First-principles data

formula; method; remark; result
melt-quenched amorphous Si18B49C6N27 (mass density 2.467 g cm⁻³); r²SCAN+rVV10; "a learned potential made the glass; this method failed its lab check; its conductivities tend to be low"; "Allen-Feldman thermal conductivity at 100 K 0.432 W/mK; Allen-Feldman thermal conductivity at 150 K 0.704 W/mK; Allen-Feldman thermal conductivity at 200 K 0.919 W/mK; Allen-Feldman thermal conductivity at 250 K 1.08 W/mK; Allen-Feldman thermal conductivity at 400 K 1.36 W/mK; Allen-Feldman thermal conductivity at 500 K 1.45 W/mK"
melt-quenched amorphous Si44C56 (mass density 2.352 g cm⁻³); r²SCAN+rVV10; "a learned potential made the glass; this method failed its lab check; its conductivities tend to be low"; "Allen-Feldman thermal conductivity at 100 K 0.443 W/mK; Allen-Feldman thermal conductivity at 150 K 0.698 W/mK; Allen-Feldman thermal conductivity at 200 K 0.877 W/mK; Allen-Feldman thermal conductivity at 250 K 0.999 W/mK; Allen-Feldman thermal conductivity at 400 K 1.18 W/mK; Allen-Feldman thermal conductivity at 500 K 1.24 W/mK"
melt-quenched amorphous Al0.65Si0.35O0.67N0.67; r²SCAN+rVV10; "a learned potential made the glass; this method failed its lab check; its conductivities tend to be low"; "Allen-Feldman thermal conductivity at 100 K 0.522 W/mK; Allen-Feldman thermal conductivity at 150 K 0.836 W/mK; Allen-Feldman thermal conductivity at 200 K 1.08 W/mK; Allen-Feldman thermal conductivity at 250 K 1.25 W/mK; Allen-Feldman thermal conductivity at 400 K 1.56 W/mK; Allen-Feldman thermal conductivity at 500 K 1.66 W/mK"
melt-quenched amorphous Ge31Te56Se13; r²SCAN+rVV10; "a learned potential made the glass; this method failed its lab check; its conductivities tend to be low"; "Allen-Feldman thermal conductivity at 100 K 0.127 W/mK; Allen-Feldman thermal conductivity at 150 K 0.132 W/mK; Allen-Feldman thermal conductivity at 200 K 0.134 W/mK; Allen-Feldman thermal conductivity at 250 K 0.135 W/mK; Allen-Feldman thermal conductivity at 400 K 0.136 W/mK; Allen-Feldman thermal conductivity at 500 K 0.136 W/mK"
amorphous Ge10As5Te85; r²SCAN+rVV10; "a learned potential made the glass; this method failed its lab check; its conductivities tend to be low"; "Allen-Feldman thermal conductivity at 100 K 0.119 W/mK; Allen-Feldman thermal conductivity at 150 K 0.123 W/mK; Allen-Feldman thermal conductivity at 200 K 0.124 W/mK; Allen-Feldman thermal conductivity at 250 K 0.125 W/mK; Allen-Feldman thermal conductivity at 400 K 0.125 W/mK; Allen-Feldman thermal conductivity at 500 K 0.126 W/mK"
amorphous Nb45Hf44Ta11 oxide; r²SCAN+rVV10; "a learned potential made the glass; this method failed its lab check; its conductivities tend to be low"; Allen-Feldman thermal conductivity at 600 K 0.906 W/mK
melt-quenched amorphous Si0.93Mg0.07O0.246N1.122; r²SCAN+rVV10; "a learned potential made the glass; this method failed its lab check; its conductivities tend to be low"; Allen-Feldman thermal conductivity at 600 K 1.66 W/mK
melt-quenched amorphous 28.5Ga2O3·55.6SnO2·11.9ZnO·4Al2O3; r²SCAN+rVV10; "a learned potential made the glass; this method failed its lab check; its conductivities tend to be low"; "Allen-Feldman thermal conductivity at 100 K 0.437 W/mK; Allen-Feldman thermal conductivity at 150 K 0.588 W/mK; Allen-Feldman thermal conductivity at 200 K 0.692 W/mK; Allen-Feldman thermal conductivity at 250 K 0.766 W/mK; Allen-Feldman thermal conductivity at 400 K 0.885 W/mK; Allen-Feldman thermal conductivity at 500 K 0.921 W/mK"
amorphous Y47Al31Hf22 oxide; r²SCAN+rVV10; "a learned potential made the glass; this method failed its lab check; its conductivities tend to be low"; Allen-Feldman thermal conductivity at 600 K 1.01 W/mK
melt-quenched amorphous As40S60; r²SCAN+rVV10; "a learned potential made the glass; this method failed its lab check; its conductivities tend to be low"; Allen-Feldman thermal conductivity at 600 K 0.204 W/mK
melt-quenched amorphous 55.1SnO2·25.4In2O3·19.6Ga2O3; r²SCAN+rVV10; "a learned potential made the glass; this method failed its lab check; its conductivities tend to be low"; Allen-Feldman thermal conductivity at 600 K 0.931 W/mK
melt-quenched amorphous 47.1La2O3·52.9SrO; r²SCAN+rVV10; "a learned potential made the glass; this method failed its lab check; its conductivities tend to be low"; "Allen-Feldman thermal conductivity at 100 K 0.441 W/mK; Allen-Feldman thermal conductivity at 150 K 0.553 W/mK; Allen-Feldman thermal conductivity at 200 K 0.618 W/mK; Allen-Feldman thermal conductivity at 250 K 0.658 W/mK; Allen-Feldman thermal conductivity at 400 K 0.711 W/mK; Allen-Feldman thermal conductivity at 500 K 0.726 W/mK"
amorphous In39Zn36Sn25 oxide; r²SCAN+rVV10; "a learned potential made the glass; this method failed its lab check; its conductivities tend to be low"; "Allen-Feldman thermal conductivity at 100 K 0.456 W/mK; Allen-Feldman thermal conductivity at 150 K 0.594 W/mK; Allen-Feldman thermal conductivity at 200 K 0.689 W/mK; Allen-Feldman thermal conductivity at 250 K 0.754 W/mK; Allen-Feldman thermal conductivity at 400 K 0.854 W/mK; Allen-Feldman thermal conductivity at 500 K 0.883 W/mK"
amorphous Sb22Ge12S53Se13; r²SCAN+rVV10; "a learned potential made the glass; this method failed its lab check; its conductivities tend to be low"; Allen-Feldman thermal conductivity at 600 K 0.166 W/mK
melt-quenched amorphous Si5Te49Se46; r²SCAN+rVV10; "a learned potential made the glass; this method failed its lab check; its conductivities tend to be low"; "Allen-Feldman thermal conductivity at 100 K 0.125 W/mK; Allen-Feldman thermal conductivity at 150 K 0.130 W/mK; Allen-Feldman thermal conductivity at 200 K 0.131 W/mK; Allen-Feldman thermal conductivity at 250 K 0.132 W/mK; Allen-Feldman thermal conductivity at 400 K 0.133 W/mK; Allen-Feldman thermal conductivity at 500 K 0.133 W/mK"
melt-quenched amorphous 69.3ZrO2·30.7La2O3; r²SCAN+rVV10; "a learned potential made the glass; this method failed its lab check; its conductivities tend to be low"; "Allen-Feldman thermal conductivity at 100 K 0.427 W/mK; Allen-Feldman thermal conductivity at 150 K 0.578 W/mK; Allen-Feldman thermal conductivity at 200 K 0.681 W/mK; Allen-Feldman thermal conductivity at 250 K 0.751 W/mK; Allen-Feldman thermal conductivity at 400 K 0.854 W/mK; Allen-Feldman thermal conductivity at 500 K 0.884 W/mK"